Calculated properties

crystal & case & theory & remark & Hf 4f7/2 core ionization energy (relative to the vacuum level of the surface with no adsorbate, calibrated using one experimental peak) [eV] \\
\hline
hydroxylated ($\bar{1}$11) facet of m-HfO$_2$ bearing 2.3 terminal and 2.3 bridging OH groups plus 2.3 adsorbed H$_2$O per nm² & surface Hf atom (bonded to 6 O, and to Cl of the adsorbate; 2.0 Å below the adsorbate-free surface's top heavy atom) beside intact adsorbed HfCl4, surface coverage 0.76 nm⁻² & r2SCAN ΔSCF on r2SCAN+rVV10 geometries & its lab check passed, but had no case like this; its calibration, in a metal, may not carry over; a bond of the surface opens; less sure for a transition metal in a compound & 21.20 \\